Relaxed structures from a DFT study of the reaction Si-O + H2S → Si-SH + H-O of one molecule with one Si-O bond in amorphous SiOCN with 11% H (modelled as Si40O40N18C10H14)

They can include metastable forms, forms that only their symmetry keeps from distorting, and reference structures, such as a clean host or a free molecule. Many lattices were held, and may come from another functional. Learned potentials proposed many of the starting structures, and made any amorphous part.

A cell of the film after the reaction (10 C, 16 H, 18 N, 40 O, 1 S and 40 Si atoms), relaxed in r2SCAN+rVV10:
125
Lattice="11.2097 -0.1051 0.1623 -0.1026 11.5566 -0.0833 0.1609 -0.0828 11.475" pbc="T T T"
O 3.961 5.97 0.043
H 6.193 1.794 0.164
Si 4.36 4.385 0.156
Si 5.097 7.085 0.208
C 6.094 0.714 0.368
O 10.244 9.021 0.447
Si 0.502 9.822 0.449
O 11.154 1.13 0.484
Si 8.161 7.192 0.579
N 1.825 8.73 0.624
Si 3.435 9.318 0.601
C 6.64 6.151 0.704
Si 7.874 0.317 0.95
Si 4.289 0.576 0.997
H 0.38 3.624 1.004
O 4.495 8.226 1.18
O 8.777 1.665 1.296
H 1.634 8.079 1.388
O 3.777 10.656 1.465
Si 10.37 1.655 1.773
N 0.086 3.181 1.871
N 4.812 4.231 1.889
O 8.793 7.199 2.034
O 0.468 10.416 1.991
O 4.046 1.684 2.189
O 7.757 10.932 2.203
Si 6.141 5.311 2.251
N 7.616 4.603 2.811
O 10.196 5.231 2.946
Si 8.772 5.907 3.012
Si 4.439 3.002 3.103
N 10.441 0.724 3.2
Si 11.164 4.032 3.404
O 5.818 6.473 3.368
Si 10.856 10.704 3.492
O 6.891 8.898 3.558
Si 7.897 10.165 3.62
O 8.315 2.028 3.939
O 5.879 2.84 3.88
O 1.103 5.047 3.912
N 9.537 9.616 3.886
Si 7.403 3.369 3.998
H 0.794 8.011 3.986
H 2.224 2.816 4.317
Si 6.761 7.455 4.274
Si 9.797 1.633 4.473
C 8.481 6.808 4.524
O 10.653 3.01 4.57
C 3.242 3.082 4.627
O 0.55 10.946 4.734
C 0.232 7.696 4.876
Si 9.665 8.195 4.924
O 7.402 11.03 4.934
H 3.603 2.159 5.123
Si 0.622 5.899 5.263
N 7.872 4.041 5.49
S 3.216 8.032 5.518
H 3.937 9.162 5.579
O 6.055 7.604 5.706
H 0.655 8.302 5.689
O 4.423 5.358 5.763
Si 8.694 5.535 5.771
N 9.774 0.652 5.872
Si 3.161 4.369 6.06
N 10.366 5.236 6.186
O 1.873 5.425 6.212
Si 8.183 0.215 6.304
Si 4.771 6.851 6.345
Si 11.271 -0.09 6.387
O 9.103 8.632 6.417
O 7.356 1.583 6.651
O 0.79 1.305 6.877
Si 7.697 3.161 6.947
O 7.895 6.096 7.037
O 0.014 10.43 7.313
O 8.241 10.817 7.526
O 3.234 3.7 7.578
Si 10.432 4.481 7.724
O 5.325 6.423 7.834
H 1.866 7.823 7.776
Si 8.63 9.253 7.829
N 9.116 3.394 7.906
N 6.467 3.908 7.903
O 4.577 9.002 7.904
H 3.681 0.04 8.012
O 0.492 3.668 7.968
Si 6.729 5.619 8.049
H 5.523 9.135 8.096
Si 0.528 2.077 8.304
O 7.169 8.777 8.475
N 3.022 11.058 8.581
C 1.816 8.43 8.685
Si 0.336 9.573 8.73
O 10.486 5.72 8.802
Si 3.385 9.435 8.915
O 4.678 2.111 9.032
Si 3.224 2.921 9.028
N 1.93 1.8 9.197
Si 6.066 2.913 9.246
C 9.808 8.688 9.182
O 7.412 1.954 9.413
N 10.321 1.54 9.459
Si 8.928 2.622 9.462
C 7.642 6.206 9.505
Si 9.462 6.73 9.528
H 1.682 7.737 9.53
Si 6.981 7.871 9.817
Si 2.366 0.312 9.957
O 5.45 7.721 10.24
C 0.707 10.761 10.226
O 3.792 9.573 10.504
N 5.915 3.938 10.613
Si 10.603 0.331 10.687
N 8.72 3.79 10.742
H 2.352 4.527 10.747
H 6.217 0.189 10.833
C 3.036 3.669 10.756
Si 7.341 4.903 10.811
Si 9.25 9.407 10.845
H 9.574 4.244 11.068
N 9.003 11.098 11.07
O 9.595 6.487 11.166
N 7.829 8.528 11.214
O 3.337 0.718 11.251
H 2.523 2.85 11.259

A cell of the film with the gas or its products, at a minimum along the reaction's path (10 C, 16 H, 18 N, 40 O, 1 S and 40 Si atoms), relaxed in r2SCAN+rVV10:
125
Lattice="11.2097 -0.1051 0.1623 -0.1026 11.5566 -0.0833 0.1609 -0.0828 11.475" pbc="T T T"
H 6.214 1.868 0.133
Si 4.378 4.412 0.114
Si 5.103 7.12 0.148
C 6.105 0.787 0.32
O 10.227 9.111 0.414
Si 0.495 9.887 0.404
O 11.16 1.213 0.468
Si 3.405 9.326 0.451
Si 8.179 7.261 0.563
N 1.792 8.774 0.584
C 6.644 6.219 0.703
Si 7.874 0.381 0.908
Si 4.299 0.635 0.909
H 0.266 3.779 1.002
O 4.452 8.256 1.094
O 8.758 1.732 1.269
O 3.784 10.683 1.29
H 1.632 8.207 1.419
Si 10.347 1.736 1.743
N 4.801 4.301 1.857
N 11.201 3.199 2.02
O 8.813 7.255 2.024
O 0.463 10.472 1.955
O 4.023 1.74 2.137
O 7.73 10.989 2.16
Si 6.104 5.404 2.253
N 7.577 4.692 2.805
Si 8.707 6.003 3.041
Si 4.447 3.075 3.069
O 10.118 5.3 3.143
N 10.438 0.79 3.159
Si 11.139 4.094 3.439
O 5.749 6.527 3.413
Si 10.825 10.758 3.44
O 6.825 8.965 3.535
Si 7.857 10.217 3.575
O 5.901 2.846 3.802
H 0.719 8.001 3.835
N 9.499 9.676 3.836
H 3.321 11.03 3.756
O 8.351 2.125 3.906
O 1.103 5.116 3.901
Si 7.4 3.434 3.968
Si 6.635 7.56 4.332
Si 9.812 1.685 4.453
H 2.325 3.063 4.486
C 8.382 6.921 4.545
O 10.711 3.029 4.599
C 3.364 3.354 4.695
O 0.511 10.983 4.687
C 0.233 7.773 4.794
H 4.849 10.391 4.791
Si 9.638 8.275 4.899
S 3.515 10.444 4.949
O 7.369 11.089 4.89
Si 0.563 5.981 5.229
H 3.758 2.488 5.261
N 7.843 4.112 5.471
H 0.736 8.424 5.525
O 5.844 7.866 5.71
N 9.75 0.683 5.833
Si 8.661 5.612 5.751
O 4.07 6.027 5.978
Si 3.143 4.687 6.143
N 10.323 5.312 6.155
Si 11.246 -0.046 6.341
Si 8.159 0.257 6.27
O 1.702 5.491 6.279
O 9.128 8.723 6.398
O 7.36 1.64 6.611
O 0.773 1.36 6.796
Si 4.803 7.24 6.783
Si 7.731 3.203 6.918
O 7.903 6.184 7.034
O 0.011 10.497 7.282
O 4.089 8.493 7.533
O 8.207 10.871 7.497
H 3.184 11.365 7.537
O 3.294 3.906 7.606
Si 10.465 4.546 7.69
H 1.547 7.711 7.77
Si 8.583 9.305 7.804
N 9.154 3.446 7.872
O 0.52 3.715 7.942
N 6.525 3.94 7.898
O 5.466 6.415 7.991
Si 6.847 5.617 8.102
Si 0.571 2.117 8.24
O 7.143 8.785 8.407
N 3.118 10.931 8.453
C 1.601 8.375 8.639
Si 3.237 9.249 8.721
Si 0.254 9.629 8.701
O 10.516 5.778 8.784
N 2.03 1.776 9.036
O 4.73 2.173 8.97
Si 3.277 2.972 8.972
Si 6.121 2.944 9.233
C 9.76 8.761 9.16
N 10.378 1.599 9.424
O 7.472 1.992 9.4
Si 8.979 2.676 9.434
C 7.715 6.245 9.541
Si 9.503 6.789 9.535
H 1.455 7.748 9.531
Si 2.456 0.274 9.802
Si 6.996 7.919 9.767
O 5.471 7.77 10.198
C 0.729 10.817 10.173
O 3.684 9.445 10.312
N 5.963 3.962 10.609
Si 10.641 0.399 10.66
C 3.058 3.662 10.721
N 8.773 3.838 10.726
H 2.361 4.511 10.727
H 6.23 0.273 10.779
Si 7.381 4.94 10.833
Si 9.226 9.484 10.815
H 9.625 4.32 11.014
N 9.018 11.18 11.035
O 3.406 0.721 11.1
H 2.559 2.826 11.212
O 9.65 6.574 11.177
N 7.821 8.589 11.191
O 4.143 5.908 11.428

A cell of the film after the reaction (10 C, 16 H, 18 N, 40 O, 1 S and 40 Si atoms), relaxed in r2SCAN+rVV10:
125
Lattice="11.2097 -0.1051 0.1623 -0.1026 11.5566 -0.0833 0.1609 -0.0828 11.475" pbc="T T T"
H 2.422 2.713 0.016
Si 5.099 7.018 0.184
Si 4.349 4.294 0.339
O 10.295 8.973 0.397
Si 3.401 9.235 0.449
Si 0.522 9.822 0.393
Si 4.497 0.333 0.48
O 11.099 1.145 0.479
N 1.796 8.688 0.55
Si 8.217 7.16 0.602
Si 7.89 0.14 0.789
C 6.654 6.163 0.773
O 4.433 8.164 1.112
O 8.632 1.565 1.185
H 11.093 3.715 1.178
O 3.766 10.625 1.217
O 4.639 1.72 1.339
H 1.606 8.046 1.319
Si 10.21 1.648 1.719
H 5.439 1.802 1.881
O 0.455 10.416 1.935
N 10.936 3.167 2.021
O 8.881 7.147 2.05
N 4.724 4.391 2.097
O 7.708 10.881 2.131
Si 6.107 5.404 2.344
N 7.569 4.638 2.867
N 10.348 0.701 3.138
Si 8.719 5.928 3.099
S 2.78 2.057 3.339
O 10.14 5.259 3.298
Si 10.811 10.691 3.422
Si 11.11 3.975 3.489
O 5.734 6.5 3.514
O 6.818 8.91 3.548
Si 4.33 3.491 3.589
Si 7.849 10.159 3.574
O 5.839 2.787 3.826
H 0.643 7.845 3.771
N 9.49 9.603 3.833
O 8.308 2.071 3.92
Si 7.347 3.368 4.016
O 1.108 4.941 3.996
Si 6.639 7.54 4.389
Si 9.762 1.588 4.458
H 2.193 2.407 4.5
O 10.694 2.9 4.639
C 8.352 6.863 4.58
O 0.498 10.935 4.668
C 0.2 7.668 4.762
Si 9.625 8.206 4.903
O 7.37 11.04 4.887
Si 0.481 5.879 5.243
C 4.109 4.116 5.379
H 0.757 8.32 5.45
N 7.741 4.045 5.533
H 5.082 4.592 5.595
H 4.241 3.116 5.834
Si 8.591 5.54 5.781
O 5.86 7.852 5.766
N 9.727 0.605 5.853
N 10.236 5.213 6.153
Si 11.227 -0.134 6.337
Si 8.138 0.175 6.296
O 1.502 5.466 6.428
O 3.586 6.619 6.436
O 9.118 8.653 6.399
Si 3.064 5.069 6.613
O 7.323 1.553 6.66
O 0.779 1.233 6.839
Si 7.657 3.124 6.981
Si 4.854 7.452 6.957
O 7.889 6.12 7.09
O 11.171 10.279 7.417
O 8.187 10.775 7.517
H 1.707 7.807 7.591
H 3.512 11.426 7.631
Si 10.403 4.456 7.679
O 4.423 8.789 7.727
Si 8.605 9.212 7.821
N 9.088 3.369 7.912
O 0.456 3.617 7.868
N 6.475 3.882 7.991
O 5.47 6.372 7.976
O 3.163 4.261 8.071
Si 0.523 2.053 8.237
Si 6.83 5.553 8.155
N 2.974 10.942 8.34
C 1.708 8.352 8.543
O 7.186 8.678 8.457
Si 3.28 9.316 8.744
Si 0.289 9.535 8.665
O 10.498 5.657 8.799
O 4.619 2.245 9.043
N 1.962 1.83 9.099
C 9.809 8.622 9.146
Si 3.175 3.061 9.221
H 1.582 7.602 9.337
N 10.334 1.519 9.422
Si 6.057 2.912 9.351
O 7.403 1.932 9.468
Si 8.931 2.595 9.473
C 7.698 6.138 9.603
Si 9.501 6.671 9.555
Si 2.39 0.267 9.71
Si 7.019 7.824 9.821
C 0.744 10.755 10.138
O 5.489 7.695 10.249
O 3.716 9.424 10.322
H 6.557 0.163 10.374
Si 10.659 0.316 10.642
N 8.762 3.754 10.772
N 5.939 3.851 10.785
Si 9.306 9.334 10.792
O 3.463 0.588 10.9
Si 7.359 4.841 10.921
C 2.998 3.529 11.034
H 9.613 4.283 10.964
N 9.104 11.016 10.992
H 2.259 4.335 11.136
O 9.668 6.452 11.196
N 7.886 8.483 11.215
H 6.311 10.292 11.274
C 6.287 11.393 11.322
O 4.163 5.788 11.467

A cell of the film after the reaction (10 C, 16 H, 18 N, 40 O, 1 S and 40 Si atoms), relaxed in r2SCAN+rVV10:
125
Lattice="11.8071 -0.0246 -0.1788 -0.0242 11.4162 0.0065 -0.1796 0.0069 11.4107" pbc="T T T"
O 5.928 7.762 -0.059
Si 10.05 10.176 -0.105
C 0.726 0.849 0.041
C 2.242 3.528 0.038
Si 5.231 6.256 -0.03
Si 7.716 4.796 0.327
Si 9.045 7.581 0.267
Si 10.767 3.973 0.44
C 3.352 6.651 0.355
N 1.569 9.417 0.625
H 3.881 10.657 0.569
C 4.314 9.662 0.662
O 3.961 1.334 0.78
N 6.133 5.14 1.046
Si 1.265 2.379 1.093
Si 2.976 8.481 1.136
Si 2.655 5.157 1.294
C 9.182 4.344 1.364
H 5.165 9.697 1.355
N 10.857 10.051 1.404
Si 0.695 10.723 1.35
O 11.74 3.134 1.483
H 9.043 3.389 1.887
N 9.228 7.701 1.958
H 9.293 5.126 2.127
O 3.893 4.803 2.314
H 0.338 5.485 2.294
Si 3.834 1.726 2.357
O 2.261 2.24 2.404
Si 5.416 4.266 2.39
O 5.173 2.641 2.498
H 8.386 7.811 2.519
Si 10.49 8.762 2.49
C 1.374 5.581 2.611
O 2.726 8.142 2.703
O 1.271 11.099 2.825
O 0.059 7.998 2.92
Si 1.464 7.289 3.292
O 3.78 0.487 3.404
H 1.553 4.834 3.399
H 8.413 1.755 3.597
N 6.4 4.447 3.765
O 9.895 9.263 3.924
H 9.325 3.211 3.989
H 6.713 5.395 3.975
Si 2.327 0.047 4.06
C 8.639 2.462 4.41
H 0.985 1.948 4.665
O 10.373 0.253 4.89
Si 7.103 3.379 4.936
O 1.608 7.531 4.907
O 2.58 10.062 4.869
S 3.124 3.528 4.983
Si 10.452 10.083 5.19
C 1.525 1.206 5.271
H 3.976 4.361 5.604
Si 1.622 8.998 5.616
H 0.757 0.582 5.726
Si 9.581 1.469 5.657
O 6.088 2.315 5.688
H 8.844 7.593 5.679
O 0.135 9.626 5.691
O 7.563 4.425 6.061
H 0.897 6.131 6.088
N 8.096 7.114 6.174
O 10.683 2.278 6.543
O 9.507 9.745 6.467
O 10.006 5.097 6.587
O 8.509 0.729 6.655
Si 2.379 2.2 6.672
Si 8.456 5.531 6.779
N 0.857 5.499 6.881
N 6.836 9.793 6.933
O 3.923 1.425 6.989
O 5.596 7.4 7.134
O 2.128 8.747 7.11
Si 5.536 1.994 7.158
Si 7.067 8.081 7.153
Si 8.353 10.631 7.197
H 3.849 0.461 7.299
O 3.589 5.95 7.3
Si 11.268 5.148 7.614
O 2.617 3.487 7.713
Si 2.287 5.071 7.701
O 4.07 10.417 7.773
O 6.079 0.671 7.898
Si 11.538 2.141 7.937
N 1.228 1.352 8.019
O 5.766 3.24 8.133
Si 5.696 10.515 8.066
O 8.013 5.4 8.331
Si 4.616 6.761 8.272
Si 2.869 9.403 8.373
N -0.038 3.768 8.735
O 10.773 6.291 8.693
N 7.604 7.935 8.801
O 8.492 10.529 8.811
O 10.663 1.194 8.938
C 3.717 8.071 9.294
N 2.055 5.426 9.366
Si 7.336 6.384 9.432
N 1.768 10.283 9.369
Si 1.633 0.593 9.547
Si 5.816 3.943 9.602
C 5.534 5.765 9.572
Si 7.651 9.408 9.667
N 5.986 9.937 9.657
O 3.104 1.26 9.807
Si 0.985 4.302 10.119
Si 2.436 6.924 10.097
N 0.888 7.668 10.093
Si 11.336 6.616 10.183
O 11.051 9.865 10.179
Si 0.775 9.323 10.433
O 4.726 3.189 10.512
O 7.211 3.778 10.477
Si 10.632 1.296 10.559
Si 4.884 8.945 10.561
O 10.146 2.816 10.813
Si 3.443 2.357 10.951
N 11.608 5.105 10.962
N 8.021 6.286 10.994
O 9.467 0.317 11.113
N 8.482 9.186 11.122
O 10.407 7.439 11.194

A cell of the film with the gas or its products, at a minimum along the reaction's path (10 C, 16 H, 18 N, 40 O, 1 S and 40 Si atoms), relaxed in r2SCAN+rVV10:
125
Lattice="11.8071 -0.0246 -0.1788 -0.0242 11.4162 0.0065 -0.1796 0.0069 11.4107" pbc="T T T"
O 10.615 7.42 -0.114
C 2.285 3.525 -0.009
Si 7.727 4.798 0.252
C 3.38 6.633 0.289
Si 9.034 7.589 0.254
Si 10.789 3.967 0.392
H 3.88 10.649 0.485
N 1.577 9.412 0.579
C 4.32 9.659 0.582
O 4.04 1.33 0.707
Si 1.308 2.378 1.038
N 6.142 5.134 0.983
Si 2.994 8.478 1.069
Si 2.72 5.162 1.245
C 9.192 4.353 1.282
H 5.175 9.704 1.269
Si 0.708 10.716 1.315
O 11.773 3.119 1.436
N 10.868 10.057 1.361
H 9.04 3.412 1.829
N 9.193 7.736 1.948
H 9.271 5.148 2.032
H 0.422 5.566 2.131
Si 3.887 1.699 2.275
O 2.33 2.261 2.338
O 3.915 4.801 2.319
Si 5.449 4.28 2.35
O 5.175 2.654 2.502
C 1.436 5.619 2.513
H 8.355 7.886 2.507
Si 10.491 8.771 2.455
O 2.748 8.167 2.641
O 1.285 11.148 2.781
O 0.064 8.003 2.867
H 11.214 4.188 3.133
Si 1.484 7.318 3.235
O 3.814 0.481 3.337
H 1.533 4.863 3.299
H 8.142 1.434 3.747
H 9.157 2.88 3.685
N 6.448 4.451 3.705
H 6.819 5.381 3.894
O 9.915 9.302 3.883
Si 2.357 0.089 4.02
S 10.736 4.911 4.155
C 8.516 2.285 4.34
H 1.662 2.343 4.506
O 1.641 7.563 4.841
O 2.555 10.117 4.845
O 10.433 0.274 4.901
Si 7.082 3.343 4.884
H 11.078 3.963 5.033
C 1.695 1.442 5.135
Si 10.467 10.093 5.17
H 0.641 1.17 5.277
Si 9.557 1.46 5.625
O 5.993 2.364 5.617
H 8.792 7.562 5.583
Si 1.629 9.013 5.578
O 0.143 9.631 5.666
O 7.637 4.37 5.983
H 0.642 6.253 6.067
N 8.059 7.11 6.123
O 9.501 9.751 6.426
O 10.663 2.32 6.494
O 8.528 0.733 6.654
O 9.967 5.134 6.695
Si 8.403 5.532 6.742
Si 2.319 2.015 6.813
O 2.312 3.649 6.941
N 6.832 9.811 6.885
O 3.878 1.657 6.991
N 0.744 5.834 6.985
Si 5.439 2.022 7.104
O 5.581 7.407 7.075
Si 7.045 8.101 7.099
O 2.118 8.734 7.068
O 3.587 5.935 7.204
Si 8.344 10.63 7.165
Si 2.203 5.16 7.526
Si 11.215 5.266 7.7
O 4.075 10.35 7.705
O 6.063 0.705 7.817
Si 11.5 2.206 7.904
N 1.212 1.404 8.049
Si 5.655 10.562 7.99
O 5.82 3.272 8.056
Si 4.602 6.749 8.197
O 7.922 5.404 8.275
Si 2.892 9.398 8.306
N -0.036 3.819 8.703
N 7.591 7.952 8.747
O 10.652 6.323 8.814
O 8.506 10.532 8.776
O 10.664 1.218 8.888
C 3.708 8.046 9.235
N 2.113 5.354 9.256
N 1.769 10.267 9.319
Si 7.312 6.414 9.386
Si 5.848 3.953 9.515
C 5.524 5.77 9.518
Si 1.638 0.56 9.559
Si 7.639 9.423 9.616
N 5.981 9.961 9.594
O 3.094 1.262 9.769
Si 2.462 6.878 10.023
Si 1.021 4.304 10.078
N 0.906 7.623 10.075
O 11.065 9.828 10.134
Si 11.337 6.626 10.248
O 4.747 3.188 10.415
O 7.23 3.78 10.412
Si 0.793 9.293 10.384
Si 10.647 1.289 10.512
Si 4.891 8.945 10.477
O 10.174 2.81 10.771
Si 3.486 2.359 10.89
N 8.029 6.301 10.94
O 9.493 0.306 11.061
N -0.149 5.118 11.13
N 8.495 9.178 11.064
Si 5.066 6.265 11.312
O 5.758 7.775 11.287
Si 9.886 10.167 11.255
C 0.572 0.85 11.394

A cell of the film with the gas or its products, at a minimum along the reaction's path (10 C, 16 H, 18 N, 40 O, 1 S and 40 Si atoms), relaxed in r2SCAN+rVV10:
125
Lattice="11.8071 -0.0246 -0.1788 -0.0242 11.4162 0.0065 -0.1796 0.0069 11.4107" pbc="T T T"
C 0.77 0.826 -0.008
C 2.287 3.513 0.012
Si 7.719 4.768 0.266
C 3.367 6.612 0.306
Si 9.042 7.58 0.25
Si 10.794 3.935 0.409
H 3.884 10.628 0.5
N 1.583 9.389 0.59
C 4.325 9.638 0.595
O 4.05 1.314 0.718
N 6.134 5.112 0.993
Si 1.31 2.363 1.056
Si 3 8.455 1.081
C 9.164 4.24 1.282
Si 2.707 5.141 1.274
H 5.181 9.683 1.28
Si 0.726 10.709 1.314
N 10.879 10.075 1.353
O -0.031 3.124 1.634
H 9.007 3.232 1.695
N 9.231 7.74 1.94
H 9.212 4.914 2.141
H 0.413 5.471 2.198
Si 3.898 1.685 2.284
O 3.91 4.791 2.341
O 2.34 2.245 2.351
Si 5.445 4.27 2.366
Si 10.518 8.794 2.441
O 5.181 2.644 2.51
H 8.398 7.869 2.511
C 1.424 5.587 2.577
O 2.773 8.129 2.655
O 0.108 8.04 2.809
O 1.302 11.133 2.785
H 10.693 5.926 2.938
Si 1.487 7.317 3.246
O 3.829 0.468 3.347
H 1.557 4.838 3.368
H 8.342 1.682 3.625
N 6.434 4.453 3.724
H 9.268 3.157 3.884
H 6.792 5.388 3.916
O 9.948 9.3 3.876
Si 2.369 0.082 4.025
S 10.319 5.76 4.205
C 8.61 2.435 4.383
H 11.136 4.722 4.432
H 1.705 2.343 4.518
O 10.41 0.286 4.863
Si 7.084 3.368 4.915
O 1.61 7.579 4.853
O 2.575 10.112 4.854
C 1.71 1.438 5.139
Si 10.471 10.113 5.16
H 0.65 1.19 5.27
Si 9.58 1.48 5.63
O 6.031 2.33 5.618
Si 1.627 9.032 5.589
H 8.865 7.556 5.69
O 0.156 9.681 5.674
O 7.532 4.412 6.043
H 0.7 6.362 6.154
N 8.104 7.1 6.184
O 9.507 9.76 6.415
O 10.712 2.282 6.503
O 8.53 0.735 6.634
O 9.941 4.991 6.706
Si 2.352 1.97 6.823
Si 8.405 5.506 6.787
N 0.746 5.692 6.914
N 6.84 9.791 6.896
O 3.909 1.586 6.959
O 2.397 3.595 7.007
Si 5.459 1.988 7.101
O 5.598 7.381 7.086
Si 7.06 8.083 7.127
O 2.106 8.724 7.079
O 3.576 5.937 7.209
Si 8.345 10.632 7.16
Si 2.22 5.114 7.539
Si 11.224 5.175 7.667
O 4.084 10.323 7.711
O 6.087 0.68 7.827
Si 11.538 2.157 7.906
N 1.242 1.35 8.047
Si 5.662 10.54 7.999
O 5.804 3.242 8.064
Si 4.607 6.732 8.203
O 7.956 5.388 8.33
Si 2.898 9.377 8.316
N 0.002 3.77 8.706
O 10.692 6.272 8.764
N 7.588 7.939 8.78
O 8.51 10.523 8.773
O 10.695 1.175 8.89
C 3.713 8.026 9.245
N 2.118 5.336 9.266
N 1.788 10.245 9.341
Si 7.311 6.4 9.417
Si 5.845 3.933 9.518
C 5.523 5.75 9.526
Si 1.659 0.536 9.572
Si 7.643 9.42 9.626
N 5.983 9.95 9.608
O 3.108 1.255 9.779
Si 2.463 6.859 10.032
Si 1.028 4.284 10.091
N 0.907 7.605 10.067
O 11.076 9.82 10.135
Si 11.339 6.596 10.215
O 4.746 3.183 10.431
O 7.224 3.761 10.416
Si 0.799 9.271 10.395
Si 10.67 1.27 10.512
Si 4.894 8.927 10.487
O 10.21 2.795 10.755
Si 3.49 2.349 10.907
N 8.023 6.282 10.973
O 9.499 0.302 11.054
N -0.154 5.101 11.135
N 8.5 9.176 11.073
O 10.429 7.413 11.245
Si 9.893 10.165 11.25
Si 5.058 6.241 11.323
O 5.751 7.751 11.298

A cell of the film after the reaction (10 C, 16 H, 18 N, 40 O, 1 S and 40 Si atoms), relaxed in r2SCAN+rVV10:
125
Lattice="11.8071 -0.0246 -0.1788 -0.0242 11.4162 0.0065 -0.1796 0.0069 11.4107" pbc="T T T"
O 10.575 7.482 -0.097
O 5.934 7.759 -0.082
Si 10.068 10.203 -0.104
C 0.85 0.759 0.051
C 2.223 3.51 0.051
Si 7.679 4.695 0.155
Si 8.999 7.617 0.289
C 3.364 6.611 0.354
H 8.685 2.644 0.492
N 1.587 9.366 0.626
C 4.322 9.644 0.647
H 3.87 10.629 0.554
O 4.105 1.382 0.703
Si 10.722 4.058 0.732
N 6.152 5.084 0.935
C 8.884 3.606 0.978
Si 1.401 2.26 1.075
Si 3.001 8.447 1.127
Si 2.711 5.116 1.306
H 5.176 9.694 1.334
N 10.887 10.086 1.408
Si 0.746 10.674 1.362
O 0.026 2.936 1.895
H 8.701 3.486 2.042
N 9.12 7.875 1.971
O 3.98 4.615 2.215
Si 3.995 1.671 2.294
Si 5.529 4.202 2.309
O 2.424 2.219 2.375
O 5.33 2.566 2.529
H 8.283 8.101 2.501
Si 10.497 8.786 2.478
S 10.53 5.26 2.688
O 2.754 8.164 2.707
H 0.106 3.169 2.839
H 9.195 5.2 2.757
C 1.699 5.569 2.847
O 0.075 7.991 2.799
O 1.326 11.14 2.82
H 0.78 5.024 3.017
Si 1.466 7.343 3.29
O 3.874 0.456 3.36
H 8.425 1.755 3.609
H 2.384 5.197 3.624
N 6.462 4.469 3.694
H 6.741 5.426 3.902
O 10.008 9.289 3.949
Si 2.4 0.109 4.048
H 9.331 3.228 3.978
C 8.642 2.484 4.404
H 1.778 2.404 4.54
O 10.388 0.326 4.891
Si 7.103 3.399 4.907
O 1.525 7.659 4.891
O 2.587 10.154 4.905
C 1.705 1.484 5.137
H 0.631 1.267 5.202
Si 10.478 10.158 5.215
O 6.044 2.359 5.601
H 8.765 7.661 5.603
Si 1.616 9.095 5.643
Si 9.568 1.52 5.668
O 0.171 9.796 5.778
O 7.574 4.472 6.002
N 8.048 7.186 6.144
H 0.714 6.374 6.171
O 9.492 9.816 6.457
O 10.683 2.314 6.563
O 9.978 5.19 6.627
O 8.504 0.788 6.665
Si 8.417 5.603 6.736
Si 2.308 2.008 6.845
O 3.869 1.607 6.901
N 6.816 9.861 6.934
O 2.351 3.631 7.045
N 0.749 5.793 7.001
Si 5.412 2.029 7.063
O 5.549 7.47 7.107
Si 7.025 8.148 7.141
O 2.124 8.744 7.111
Si 8.327 10.688 7.195
O 3.551 5.954 7.285
Si 2.186 5.142 7.623
Si 11.196 5.265 7.696
O 4.061 10.368 7.767
O 6.035 0.755 7.861
Si 11.506 2.218 7.969
O 5.67 3.343 7.965
Si 5.638 10.604 8.044
N 1.211 1.395 8.094
Si 4.58 6.799 8.233
O 7.958 5.467 8.274
Si 2.887 9.401 8.361
N -0.068 3.84 8.739
N 7.583 7.988 8.789
O 8.488 10.595 8.81
O 10.658 6.277 8.874
O 10.684 1.262 8.997
C 3.684 8.056 9.302
Si 5.753 4.016 9.42
N 2.062 5.332 9.35
Si 7.33 6.433 9.412
N 1.766 10.261 9.37
C 5.519 5.826 9.514
Si 1.665 0.545 9.594
Si 7.633 9.469 9.646
N 5.966 9.988 9.643
O 3.111 1.273 9.787
Si 2.428 6.865 10.084
N 0.877 7.622 10.112
O 7.161 3.801 10.221
Si 0.905 4.303 10.181
O 11.072 9.869 10.186
Si 11.31 6.623 10.327
O 4.657 3.292 10.366
Si 0.784 9.286 10.433
Si 4.888 8.95 10.529
Si 10.787 1.299 10.617
Si 3.47 2.396 10.896
O 10.725 2.862 10.962
N 8.057 6.258 10.977
N 8.485 9.23 11.09
O 9.562 0.384 11.151
N -0.167 5.166 11.311
Si 5.057 6.253 11.326
